{"formula": "reaction Ir(cod)(Cp)* + O* → Ir(cyclo[CCHCHCHCH])(cod)* + OH* on Ir(100)", "case": "cod: 1,5-cyclooctadiene", "xc": "harmonic transition-state theory on RPBE//rev-vdW-DF2", "remark": "an adsorbate's ring lies on the surface, and has nearly left its metal", "log10 of the reverse rate constant in s⁻¹ at 300 °C, per site at unit coverages": -15.2}
{"formula": "reaction MoCp2* + O* → Mo(cyclo[CCHCHCHCH])(Cp)* + OH* on Mo(111)", "xc": "harmonic transition-state theory on optB88-vdW//rev-vdW-DF2", "remark": "the same calculation in rev-vdW-DF2 missed its lab check on barriers; an adsorbate's ring lies on the surface, and has nearly left its metal", "log10 of the reverse rate constant in s⁻¹ at 300 °C, per site at unit coverages": 6.0}
{"formula": "dissociation of adsorbed CH₃OH to adsorbed CH₃ and OH on the Ru(101̄5) surface with C₂H₅ preadsorbed at a coverage of 5.9 nm⁻²", "case": "1.35 nm² cell", "xc": "harmonic transition-state theory on r2SCAN+rVV10//rev-vdW-DF2", "remark": "the same calculation in rev-vdW-DF2 missed its lab check on clean surfaces' barriers; the layer rearranges into a higher form than its reference, and a lower one may exist; the layer rearranges into a lower form than its reference; the layer has a lower arrangement that the search missed; the search may have missed a lower arrangement of the layer", "log10 of the reverse rate constant in s⁻¹ at 300 °C, per site at unit coverages": -4.0}